Computed values

Crystal, Space group, Case, Theory, Remark, Result
h-BN, P63/mmc, Al on B's site next to B on N's site, HSE06 hybrid DFT, some electrons of Al_B(-2) may be the host's own, Eb (positive means attraction) for Fermi level at the conduction band minimum -0.21 eV
SrThBr6, Pmma, "Y at the Th position, Δμ at the growth limit of lowest defect ΔHf", r2SCAN+rVV10 with HSE06 band edges, further charges may be stable, midgap formation energy 0.43 eV
Mg4CdS5, I-4m2, "(001) surface, ending in half a plane of Cd over S", r2SCAN meta-GGA, -, isotropic part of the surface stress tensor (positive for tension) -0.3 N/m
Au2(Se2O5)(SeO3)2, C2/c, "Au vacancy, Wyck. 4c, x/a = 0.25, y/b = 0.25, z/c = 0", r2SCAN with HSE06 band edges, further charges may be stable, (+/2+) CTL above the VBM 0.61 eV; (+/2+) CTL below the CBM 2.37 eV; (−/+) CTL above the VBM 1.46 eV; (−/+) CTL below the CBM 1.52 eV; (2−/−) CTL above the VBM 2.33 eV; (2−/−) CTL below the CBM 0.65 eV